Computed values

crystal  space group  system  functional  remark  EA [eV]
ordered Sn0.5Ge0.5O2  P-421m  (1 0 0) slab, 9.3 Å film  PBE  -  6.47
WSSe  P-3m1  ultrathin sheet, 2 layers  PBE+D3(BJ)  doubtful  3.29